DFT results

| Crystal | System | Method | Remark | Barrier for reaching the tetragonal structure [meV per formula unit] |
|---|---|---|---|---|
| polar orthorhombic (Pca21) HfO2 with In on 18.8% of the cation sites and compensating vacancies on 4.69% of the O sites | stress-free, one quasi-random Hf26In6O61 cell, uniform polarization reversal through the tetragonal structure | HSE06 on r2SCAN+rVV10 geometries | not checked against measurements; the tetragonal structure is distorted; the reversed state isn't stable | 19.2 |
| polar orthorhombic (Pca21) Hf0.5Zr0.5O2 with Ga on 18.8% of the cation sites and compensating vacancies on 4.69% of the O sites | stress-free, one quasi-random Hf13Zr13Ga6O61 cell, uniform polarization reversal through the tetragonal structure | r2SCAN+rVV10 | not checked against measurements; the tetragonal structure is distorted; the reversed state isn't stable | 9.2 |
| aluminum- and silicon-doped Pca2_1 Hf0.5Zr0.5O2 with the two dopants on 6.25% and 3.12% of the cation sites respectively and 1.56% of the O sites vacant for charge compensation | stress-free, one quasi-random Zr15Hf14Al2SiO63 cell, uniform polarization reversal through the tetragonal structure | HSE06 on r2SCAN+rVV10 geometries | not checked against measurements; the polar phase is strongly distorted; the tetragonal structure is distorted; the reversed state isn't stable | 11.6 |
| lanthanum- and gadolinium-doped Pca2_1 ZrO2 with the two dopants on 6.25% and 6.25% of the cation sites respectively and 3.12% of the O sites vacant for charge compensation | stress-free, one quasi-random Zr28La2Gd2O62 cell, uniform polarization reversal through the tetragonal structure | HSE06 on r2SCAN+rVV10 geometries | not checked against measurements; the polar phase is strongly distorted; the tetragonal structure is distorted; the reversed state isn't stable | 12.4 |
| polar orthorhombic (Pca21) HfO2 with Zn on 9.38% of the cation sites and compensating vacancies on 4.69% of the O sites | stress-free, one quasi-random Hf29Zn3O61 cell, uniform polarization reversal through the tetragonal structure | r2SCAN+rVV10 | not checked against measurements; the tetragonal structure is distorted; the reversed state isn't stable | 20.8 |
| polar orthorhombic (Pca21) ZrO2 with Al on 12.5% of the cation sites, Ge on 6.25% of the cation sites and compensating vacancies on 3.12% of the O sites | stress-free, one quasi-random Zr26Al4Ge2O62 cell, uniform polarization reversal through the tetragonal structure | r2SCAN+rVV10 | not checked against measurements; the polar phase is strongly distorted; the tetragonal structure is distorted; the reversed state isn't stable | 16.5 |
| polar orthorhombic (Pca21) ZrO2 with Sm on 18.8% of the cation sites and compensating vacancies on 4.69% of the O sites | stress-free, one quasi-random Zr26Sm6O61 cell, uniform polarization reversal through the tetragonal structure | r2SCAN+rVV10 | not checked against measurements; the polar phase is strongly distorted; the reversed state isn't stable | 0.6 |
| polar orthorhombic (Pca21) HfO2 with Sr on 9.38% of the cation sites and compensating vacancies on 4.69% of the O sites | stress-free, one quasi-random Hf29Sr3O61 cell, uniform polarization reversal through the tetragonal structure | r2SCAN+rVV10 | not checked against measurements; the polar phase is strongly distorted; the tetragonal structure is distorted; the reversed state isn't stable | 1.9 |
| polar orthorhombic (Pca21) ZrO2 with La on 6.25% of the cation sites, Ga on 6.25% of the cation sites and compensating vacancies on 3.12% of the O sites | stress-free, one quasi-random Zr28La2Ga2O62 cell, uniform polarization reversal through the tetragonal structure | r2SCAN+rVV10 | not checked against measurements; the polar phase is strongly distorted; the tetragonal structure is distorted; the reversed state isn't stable | 1.7 |
| polar orthorhombic (Pca21) ZrO2 with Bi on 12.5% of the cation sites and compensating vacancies on 3.12% of the O sites | stress-free, one quasi-random Zr28Bi4O62 cell, uniform polarization reversal through the tetragonal structure | HSE06 on r2SCAN+rVV10 geometries | not checked against measurements; the tetragonal structure is distorted; the reversed state isn't stable | 20.0 |
| polar orthorhombic (Pca21) Hf0.5Zr0.5O2 with Y on 18.8% of the cation sites and compensating vacancies on 4.69% of the O sites | stress-free, one quasi-random Hf13Zr13Y6O61 cell, uniform polarization reversal through the tetragonal structure | HSE06 on r2SCAN+rVV10 geometries | not checked against measurements; the polar phase is strongly distorted; a more distorted form of the stress-free polar phase is lower; the tetragonal structure is distorted; the reversed state isn't stable | 4.0 |
| polar o-phase ZrO2 with Si replacing 6.25% of the cations plane by plane, in adjacent cation planes normal to its b axis | stress-free, Zr30Si2O64 cell, uniform polarization reversal through the tetragonal structure | HSE06 on r2SCAN+rVV10 geometries | not checked against measurements; the reversed state isn't stable | 5.3 |
| polar orthorhombic (Pca21) ZrO2 with Dy on 12.5% of the cation sites and compensating vacancies on 3.12% of the O sites | stress-free, one quasi-random Zr28Dy4O62 cell, uniform polarization reversal through the tetragonal structure | r2SCAN+rVV10 | not checked against measurements; a more distorted form of the stress-free polar phase is lower; the reversed state isn't stable | 5.4 |
| polar orthorhombic (Pca21) ZrO2 with Al on 6.25% of the cation sites and compensating vacancies on 1.56% of the O sites | (111) film at +2% biaxial strain, one quasi-random Zr30Al2O63 cell, uniform polarization reversal through the tetragonal structure | HSE06 on r2SCAN+rVV10 geometries | not checked against measurements; the polar phase is strongly distorted; the tetragonal structure is distorted; the reversed state isn't stable | 19.1 |